First-principles data

- triclinic Li₂Sc₂Ti₃RuO₁₂ (P1): GGA-PBEsol volume per atom 10 A^3/atom
- rhombohedral AlBAs₂ (R3m): r2SCAN meta-GGA a 3.695 angstrom, c 36.97 angstrom, crystallographic density Dx 4.277 g cm⁻³, mean nearest-neighbour distance 2.197 angstrom, separation of the closest pair of atoms 2.066 angstrom
- CuMnTe2 (P-4m2), Cd substituting for Mn, 25% Cd: PBEsol+SOC (remark: doubtful: the smearing may have much effect on the result) net spin magnetization integrated over the cell 11.3 Bohr magnetons
- monoclinic La₆AsP₂Se₃ (C2/m), neutral P_Se (site 1 of 2), 36-atom cell: GGA-PBEsol DOS near EF (about ±0.4 eV) 0.367 states/eV per atom